{"compound": "Ca8La(411)", "space_group": "I4/mmm, #139", "method": "r2SCAN meta-GGA", "surface energy [J/m²]": 0.54}
{"compound": "Hf2TiN(103)", "space_group": "Immm, #71", "method": "r2SCAN meta-GGA", "surface energy [J/m²]": 1.92}
{"compound": "fcc Ca(111)", "method": "r2SCAN meta-GGA", "surface energy [J/m²]": 0.50}
{"compound": "YHf3N(221)", "space_group": "Pm-3m, #221", "method": "r2SCAN meta-GGA", "surface energy [J/m²]": 1.46}
{"compound": "CaPd5P2(100)", "space_group": "Immm, #71", "method": "r2SCAN meta-GGA", "surface energy [J/m²]": 1.14}
{"compound": "Sr3Ge2Se7", "space_group": "P21/c", "system": "(001) surface", "method": "r²SCAN+rVV10", "surface energy [J/m²]": 0.49}
{"compound": "LiTl7Ti8W8O40F8(100)", "space_group": "Cm, #8", "method": "r2SCAN meta-GGA", "remark": "perhaps lowered by a distortion", "surface energy [J/m²]": 0.69}
{"compound": "K2WO4(111)", "space_group": "Pnma, #62", "method": "r²SCAN+rVV10", "surface energy [J/m²]": 0.37}
{"compound": "Zr5NiSb3", "space_group": "P63/mcm", "system": "(11-20) surface, no spin", "method": "r2SCAN meta-GGA", "surface energy [J/m²]": 1.40}
{"compound": "Nb12InSn3", "space_group": "Pmmm", "system": "(010) surface", "method": "DFT (PBEsol)", "surface energy [J/m²]": 2.19}
{"compound": "BaPd3Sn(011)", "space_group": "Imma, #74", "method": "r2SCAN meta-GGA", "surface energy [J/m²]": 0.79}
{"compound": "Li3Ag3Sn", "space_group": "P63/m", "system": "(21-30) surface", "method": "r²SCAN+rVV10", "surface energy [J/m²]": 0.91}
{"compound": "Ta4MoAs4(210)", "space_group": "I4/m, #87", "method": "DFT (PBEsol)", "surface energy [J/m²]": 1.47}
{"compound": "half-Heusler HoAuPb(111)", "method": "r2SCAN meta-GGA", "surface energy [J/m²]": 1.18}
{"compound": "Au3(BN4O12)(NO2)4(NO3)12(010)", "space_group": "P-1, #2", "method": "r²SCAN+rVV10", "remark": "perhaps lowered by a distortion", "surface energy [J/m²]": 0.18}
{"compound": "KNaGeO3(010)", "space_group": "Pna21, #33", "method": "r2SCAN meta-GGA", "surface energy [J/m²]": 0.48}
{"compound": "ThMo2Ge2C(111)", "space_group": "P4/mbm, #127", "method": "r²SCAN+rVV10", "surface energy [J/m²]": 2.05}
{"compound": "Zr6CoAs2(11-20)", "space_group": "P-62m, #189", "system": "no spin", "method": "r2SCAN meta-GGA", "surface energy [J/m²]": 1.65}
{"compound": "Ag2ZrTeO6(0001)", "space_group": "R3, #146", "method": "r2SCAN meta-GGA", "surface energy [J/m²]": 0.32}
{"compound": "TiV3C(001)", "space_group": "Pnma, #62", "method": "r2SCAN meta-GGA", "surface energy [J/m²]": 2.64}
{"compound": "Sr5YO6(001)", "space_group": "C2/m, #12", "method": "r2SCAN meta-GGA", "surface energy [J/m²]": 0.55}
{"compound": "Li12Cd6In(32-51)", "space_group": "R-3, #148", "method": "r2SCAN meta-GGA", "surface energy [J/m²]": 0.66}
{"compound": "LaMg6Ag4(21-30)", "space_group": "P-6m2, #187", "method": "r2SCAN meta-GGA", "surface energy [J/m²]": 0.91}
{"compound": "GdPdBi", "space_group": "F-43m", "system": "(210) surface", "method": "r2SCAN meta-GGA", "surface energy [J/m²]": 1.11}